Relaxed structures from a DFT study of CH2CHC adsorbed on Al-terminated Ni2Al3(10-11)

They can include metastable forms and reference structures, such as a clean host or a free molecule. Learned potentials proposed many of the starting structures, and made any amorphous part.

A slab (Al60C3H3Ni30), relaxed in rev-vdW-DF2 with the first 50 atoms held:
96
Lattice="11.7163 0 0 -5.5533 10.3166 0 0 0 25" pbc="T T F"
Al 5.361 1.13 6
Al 1.908 3.193 6
Al -1.546 5.256 6
Al 6.716 7.32 6
Al 3.262 9.383 6
Al 2.685 0.572 6.107
Al 8.154 1.882 6.054
Al -0.769 2.635 6.107
Al 4.7 3.946 6.054
Al 7.493 4.698 6.107
Al 1.246 6.009 6.054
Al 4.039 6.762 6.107
Al -2.208 8.072 6.054
Al 0.585 8.825 6.107
Al 6.055 10.136 6.054
Ni 9.837 0.777 7.418
Ni 6.383 2.841 7.418
Ni 2.929 4.904 7.418
Ni -0.524 6.967 7.418
Ni -3.978 9.031 7.418
Ni 7.162 0.221 7.528
Ni 3.708 2.284 7.528
Ni 0.254 4.348 7.528
Ni -3.2 6.411 7.528
Ni 5.063 8.474 7.528
Al 2.598 0.427 8.839
Al -0.856 2.49 8.839
Al 7.407 4.553 8.839
Al 3.953 6.617 8.839
Al 0.499 8.68 8.839
Al 5.391 1.179 8.892
Al 8.184 1.932 8.946
Al 1.937 3.243 8.892
Al 4.73 3.995 8.946
Al -1.517 5.306 8.892
Al 1.276 6.059 8.946
Al 6.746 7.369 8.892
Al -2.178 8.122 8.946
Al 3.292 9.433 8.892
Al 6.085 10.185 8.946
Ni 7.074 0.074 10.257
Ni 3.62 2.138 10.257
Ni 0.166 4.201 10.257
Ni -3.287 6.264 10.257
Ni 4.975 8.328 10.257
Ni 0.945 1.582 10.366
Ni 9.207 3.645 10.366
Ni 5.753 5.708 10.366
Ni 2.299 7.771 10.366
Ni -1.155 9.835 10.366
Al 8.117 1.799 11.645
Al 4.647 3.857 11.63
Al 1.198 5.922 11.632
Al -2.261 7.996 11.649
Al 2.612 0.428 11.703
Al -0.858 2.508 11.699
Al 7.417 4.567 11.705
Al 6.789 7.42 11.742
Al 0.507 8.691 11.704
Al 5.987 10.037 11.699
Al 5.416 1.218 11.771
Al 1.958 3.278 11.759
Al -1.491 5.347 11.773
Al 3.988 6.679 11.762
Al 3.306 9.489 11.769
Ni 0.862 1.441 13.151
Ni 9.074 3.487 13.209
Ni 2.955 4.938 13.247
Ni 5.621 5.512 13.167
Ni 2.199 7.564 13.18
Ni -1.235 9.638 13.207
Ni 9.946 0.86 13.28
Ni 6.473 2.898 13.274
Ni -0.506 7.076 13.281
Ni -3.981 9.15 13.286
Al 2.77 0.643 14.441
Al 8.046 1.535 14.418
Al -0.731 2.767 14.429
Al 4.554 3.629 14.398
Al 1.042 5.719 14.393
Al 6.518 7.401 14.404
Al -2.459 7.821 14.422
Al 3.471 9.258 14.436
Al 5.402 1.086 14.475
Al 1.899 3.16 14.483
Al 7.483 4.832 14.465
Al -1.61 5.281 14.48
Al 0.725 8.896 14.455
Al 3.938 6.564 14.596
Al 6.108 10.211 14.746
C 4.746 8.069 15.535
C 5.593 8.462 16.577
C 5.938 9.871 16.766
H 10.613 0.178 17.005
H 6.098 7.705 17.202
H -4.958 10.074 17.465

A slab (Al60C3H3Ni30), relaxed in rev-vdW-DF2 with the first 50 atoms held:
96
Lattice="11.7163 0 0 -5.5533 10.3166 0 0 0 25" pbc="T T F"
Al 5.361 1.13 6
Al 1.908 3.193 6
Al -1.546 5.256 6
Al 6.716 7.32 6
Al 3.262 9.383 6
Al 2.685 0.572 6.107
Al 8.154 1.882 6.054
Al -0.769 2.635 6.107
Al 4.7 3.946 6.054
Al 7.493 4.698 6.107
Al 1.246 6.009 6.054
Al 4.039 6.762 6.107
Al -2.208 8.072 6.054
Al 0.585 8.825 6.107
Al 6.055 10.136 6.054
Ni 9.837 0.777 7.418
Ni 6.383 2.841 7.418
Ni 2.929 4.904 7.418
Ni -0.524 6.967 7.418
Ni -3.978 9.031 7.418
Ni 7.162 0.221 7.528
Ni 3.708 2.284 7.528
Ni 0.254 4.348 7.528
Ni -3.2 6.411 7.528
Ni 5.063 8.474 7.528
Al 2.598 0.427 8.839
Al -0.856 2.49 8.839
Al 7.407 4.553 8.839
Al 3.953 6.617 8.839
Al 0.499 8.68 8.839
Al 5.391 1.179 8.892
Al 8.184 1.932 8.946
Al 1.937 3.243 8.892
Al 4.73 3.995 8.946
Al -1.517 5.306 8.892
Al 1.276 6.059 8.946
Al 6.746 7.369 8.892
Al -2.178 8.122 8.946
Al 3.292 9.433 8.892
Al 6.085 10.185 8.946
Ni 7.074 0.074 10.257
Ni 3.62 2.138 10.257
Ni 0.166 4.201 10.257
Ni -3.287 6.264 10.257
Ni 4.975 8.328 10.257
Ni 0.945 1.582 10.366
Ni 9.207 3.645 10.366
Ni 5.753 5.708 10.366
Ni 2.299 7.771 10.366
Ni -1.155 9.835 10.366
Al 8.1 1.795 11.642
Al 4.644 3.865 11.642
Al 1.194 5.921 11.647
Al -2.252 7.985 11.642
Al 6.004 10.046 11.642
Al 2.613 0.443 11.711
Al -0.838 2.521 11.719
Al 7.413 4.574 11.711
Al 3.973 6.64 11.714
Al 0.51 8.709 11.713
Al 5.411 1.221 11.767
Al 1.955 3.279 11.787
Al -1.494 5.339 11.787
Al 6.773 7.407 11.767
Al 3.315 9.471 11.768
Ni 0.83 1.393 13.174
Ni 9.095 3.454 13.173
Ni 2.986 4.994 13.239
Ni 5.661 5.517 13.204
Ni -0.472 7.06 13.238
Ni 2.193 7.594 13.209
Ni -1.28 9.663 13.204
Ni 9.877 0.844 13.285
Ni 6.409 2.93 13.274
Ni -3.912 9.096 13.274
Al 7.978 1.624 14.425
Al 4.5 3.691 14.438
Al 1.112 5.785 14.422
Al -2.336 7.776 14.438
Al 5.91 9.857 14.424
Al 2.688 0.658 14.483
Al 5.33 1.118 14.469
Al -0.762 2.648 14.456
Al 1.835 3.214 14.5
Al 7.567 4.741 14.483
Al -1.495 5.202 14.499
Al 4.081 6.801 14.479
Al 6.721 7.287 14.469
Al 0.6 8.88 14.479
Al 3.245 9.356 14.484
C 0.172 4.213 15.41
C 0.241 4.33 16.889
H 1.311 6.176 17.088
H -0.226 3.528 17.479
C 0.82 5.329 17.585
H 0.825 5.342 18.675

A slab (Al60C3H3Ni30), relaxed in rev-vdW-DF2 with the first 50 atoms held:
96
Lattice="11.7163 0 0 -5.5533 10.3166 0 0 0 25" pbc="T T F"
Al 5.361 1.13 6
Al 1.908 3.193 6
Al -1.546 5.256 6
Al 6.716 7.32 6
Al 3.262 9.383 6
Al 2.685 0.572 6.107
Al 8.154 1.882 6.054
Al -0.769 2.635 6.107
Al 4.7 3.946 6.054
Al 7.493 4.698 6.107
Al 1.246 6.009 6.054
Al 4.039 6.762 6.107
Al -2.208 8.072 6.054
Al 0.585 8.825 6.107
Al 6.055 10.136 6.054
Ni 9.837 0.777 7.418
Ni 6.383 2.841 7.418
Ni 2.929 4.904 7.418
Ni -0.524 6.967 7.418
Ni -3.978 9.031 7.418
Ni 7.162 0.221 7.528
Ni 3.708 2.284 7.528
Ni 0.254 4.348 7.528
Ni -3.2 6.411 7.528
Ni 5.063 8.474 7.528
Al 2.598 0.427 8.839
Al -0.856 2.49 8.839
Al 7.407 4.553 8.839
Al 3.953 6.617 8.839
Al 0.499 8.68 8.839
Al 5.391 1.179 8.892
Al 8.184 1.932 8.946
Al 1.937 3.243 8.892
Al 4.73 3.995 8.946
Al -1.517 5.306 8.892
Al 1.276 6.059 8.946
Al 6.746 7.369 8.892
Al -2.178 8.122 8.946
Al 3.292 9.433 8.892
Al 6.085 10.185 8.946
Ni 7.074 0.074 10.257
Ni 3.62 2.138 10.257
Ni 0.166 4.201 10.257
Ni -3.287 6.264 10.257
Ni 4.975 8.328 10.257
Ni 0.945 1.582 10.366
Ni 9.207 3.645 10.366
Ni 5.753 5.708 10.366
Ni 2.299 7.771 10.366
Ni -1.155 9.835 10.366
Al 8.102 1.794 11.648
Al 4.656 3.858 11.642
Al 1.195 5.919 11.642
Al -2.262 7.985 11.642
Al 5.999 10.055 11.642
Al 2.605 0.448 11.71
Al -0.835 2.513 11.714
Al 7.417 4.582 11.714
Al 3.968 6.632 11.71
Al 0.517 8.71 11.719
Al 5.414 1.212 11.787
Al 1.965 3.28 11.767
Al -1.494 5.344 11.769
Al 6.766 7.411 11.767
Al 3.309 9.469 11.787
Ni 9.894 0.867 13.239
Ni 0.853 1.39 13.204
Ni 6.436 2.934 13.239
Ni 9.101 3.467 13.21
Ni 5.628 5.536 13.204
Ni 2.185 7.582 13.173
Ni -1.267 9.644 13.174
Ni 2.996 4.968 13.274
Ni -0.485 7.034 13.285
Ni -3.953 9.12 13.274
Al 8.02 1.657 14.423
Al 4.571 3.648 14.438
Al 1.102 5.731 14.425
Al -2.384 7.813 14.424
Al 5.855 9.881 14.438
Al 2.758 0.615 14.483
Al 5.413 1.075 14.5
Al -0.728 2.674 14.479
Al 1.912 3.16 14.469
Al 7.508 4.754 14.479
Al -1.563 5.229 14.485
Al 4.042 6.846 14.483
Al 6.685 7.308 14.469
Al 0.593 8.837 14.455
Al 3.191 9.402 14.5
C 7.082 0.083 15.409
C 7.145 0.196 16.89
H 8.195 2.053 17.1
H 1.132 9.703 17.475
C 7.712 1.197 17.591
H 7.715 1.204 18.681

A slab (Al60C3H3Ni30), relaxed in rev-vdW-DF2 with the first 50 atoms held:
96
Lattice="11.7163 0 0 -5.5533 10.3166 0 0 0 25" pbc="T T F"
Al 5.361 1.13 6
Al 1.908 3.193 6
Al -1.546 5.256 6
Al 6.716 7.32 6
Al 3.262 9.383 6
Al 2.685 0.572 6.107
Al 8.154 1.882 6.054
Al -0.769 2.635 6.107
Al 4.7 3.946 6.054
Al 7.493 4.698 6.107
Al 1.246 6.009 6.054
Al 4.039 6.762 6.107
Al -2.208 8.072 6.054
Al 0.585 8.825 6.107
Al 6.055 10.136 6.054
Ni 9.837 0.777 7.418
Ni 6.383 2.841 7.418
Ni 2.929 4.904 7.418
Ni -0.524 6.967 7.418
Ni -3.978 9.031 7.418
Ni 7.162 0.221 7.528
Ni 3.708 2.284 7.528
Ni 0.254 4.348 7.528
Ni -3.2 6.411 7.528
Ni 5.063 8.474 7.528
Al 2.598 0.427 8.839
Al -0.856 2.49 8.839
Al 7.407 4.553 8.839
Al 3.953 6.617 8.839
Al 0.499 8.68 8.839
Al 5.391 1.179 8.892
Al 8.184 1.932 8.946
Al 1.937 3.243 8.892
Al 4.73 3.995 8.946
Al -1.517 5.306 8.892
Al 1.276 6.059 8.946
Al 6.746 7.369 8.892
Al -2.178 8.122 8.946
Al 3.292 9.433 8.892
Al 6.085 10.185 8.946
Ni 7.074 0.074 10.257
Ni 3.62 2.138 10.257
Ni 0.166 4.201 10.257
Ni -3.287 6.264 10.257
Ni 4.975 8.328 10.257
Ni 0.945 1.582 10.366
Ni 9.207 3.645 10.366
Ni 5.753 5.708 10.366
Ni 2.299 7.771 10.366
Ni -1.155 9.835 10.366
Al 8.109 1.798 11.626
Al 4.651 3.845 11.632
Al 1.199 5.925 11.647
Al -2.257 7.981 11.631
Al 2.605 0.451 11.701
Al -0.854 2.503 11.722
Al 1.96 3.282 11.749
Al 7.427 4.569 11.695
Al 3.968 6.642 11.707
Al 0.507 8.69 11.704
Al 5.981 10.051 11.651
Al 5.418 1.193 11.823
Al -1.488 5.341 11.771
Al 6.77 7.413 11.753
Al 3.298 9.462 11.839
Ni 5.657 5.534 13.118
Ni 0.853 1.419 13.158
Ni 6.422 2.948 13.22
Ni 9.084 3.454 13.225
Ni 2.971 4.956 13.236
Ni 2.218 7.589 13.226
Ni -3.936 9.105 13.232
Ni -1.283 9.65 13.155
Ni 9.875 0.83 13.312
Ni -0.479 7.048 13.289
Al 7.919 1.561 14.341
Al 4.597 3.763 14.442
Al 1.101 5.737 14.431
Al -2.402 7.795 14.409
Al 0.629 8.919 14.403
Al 2.687 0.566 14.486
Al -0.733 2.67 14.485
Al 1.933 3.148 14.45
Al 7.501 4.784 14.46
Al -1.556 5.222 14.481
Al 4.059 6.683 14.48
Al 6.605 7.352 14.45
Al 5.994 9.981 14.463
Al 5.234 1.201 14.578
Al 3.447 9.252 14.691
C 6.693 0.217 15.49
C 7.66 0.243 16.511
C 2.976 9.441 16.757
H 2.467 8.474 16.878
H 7.877 1.185 17.051
H 3.788 9.579 17.479

A slab (Al60C3H3Ni30), relaxed in rev-vdW-DF2 with the first 50 atoms held:
96
Lattice="11.7163 0 0 -5.5533 10.3166 0 0 0 25" pbc="T T F"
Al 5.361 1.13 6
Al 1.908 3.193 6
Al -1.546 5.256 6
Al 6.716 7.32 6
Al 3.262 9.383 6
Al 2.685 0.572 6.107
Al 8.154 1.882 6.054
Al -0.769 2.635 6.107
Al 4.7 3.946 6.054
Al 7.493 4.698 6.107
Al 1.246 6.009 6.054
Al 4.039 6.762 6.107
Al -2.208 8.072 6.054
Al 0.585 8.825 6.107
Al 6.055 10.136 6.054
Ni 9.837 0.777 7.418
Ni 6.383 2.841 7.418
Ni 2.929 4.904 7.418
Ni -0.524 6.967 7.418
Ni -3.978 9.031 7.418
Ni 7.162 0.221 7.528
Ni 3.708 2.284 7.528
Ni 0.254 4.348 7.528
Ni -3.2 6.411 7.528
Ni 5.063 8.474 7.528
Al 2.598 0.427 8.839
Al -0.856 2.49 8.839
Al 7.407 4.553 8.839
Al 3.953 6.617 8.839
Al 0.499 8.68 8.839
Al 5.391 1.179 8.892
Al 8.184 1.932 8.946
Al 1.937 3.243 8.892
Al 4.73 3.995 8.946
Al -1.517 5.306 8.892
Al 1.276 6.059 8.946
Al 6.746 7.369 8.892
Al -2.178 8.122 8.946
Al 3.292 9.433 8.892
Al 6.085 10.185 8.946
Ni 7.074 0.074 10.257
Ni 3.62 2.138 10.257
Ni 0.166 4.201 10.257
Ni -3.287 6.264 10.257
Ni 4.975 8.328 10.257
Ni 0.945 1.582 10.366
Ni 9.207 3.645 10.366
Ni 5.753 5.708 10.366
Ni 2.299 7.771 10.366
Ni -1.155 9.835 10.366
Al 8.101 1.794 11.65
Al 4.655 3.859 11.641
Al 1.196 5.918 11.642
Al -2.264 7.985 11.641
Al 6 10.055 11.641
Al 2.604 0.448 11.71
Al -0.837 2.513 11.713
Al 7.418 4.58 11.713
Al 3.968 6.633 11.711
Al 0.515 8.708 11.715
Al 5.415 1.213 11.786
Al 1.964 3.28 11.767
Al -1.494 5.344 11.767
Al 6.765 7.411 11.767
Al 3.309 9.469 11.788
Ni 9.892 0.868 13.239
Ni 0.851 1.391 13.202
Ni 6.437 2.932 13.239
Ni 9.099 3.465 13.214
Ni 5.629 5.536 13.202
Ni 2.185 7.58 13.174
Ni -1.27 9.644 13.173
Ni 2.996 4.969 13.274
Ni -0.487 7.031 13.279
Ni -3.954 9.12 13.274
Al 8.015 1.65 14.432
Al 4.57 3.648 14.436
Al 1.102 5.733 14.425
Al -2.383 7.814 14.424
Al 0.588 8.83 14.445
Al 5.854 9.88 14.436
Al 2.756 0.616 14.482
Al 5.413 1.075 14.498
Al -0.727 2.675 14.479
Al 1.911 3.161 14.47
Al 7.508 4.755 14.478
Al -1.562 5.23 14.483
Al 4.044 6.846 14.482
Al 6.685 7.308 14.469
Al 3.188 9.403 14.502
C 7.073 0.074 15.41
C 7.06 0.08 16.897
H 0.378 8.624 17.286
H 7.578 0.909 17.402
C 0.919 9.485 17.695
H 0.957 9.567 18.782
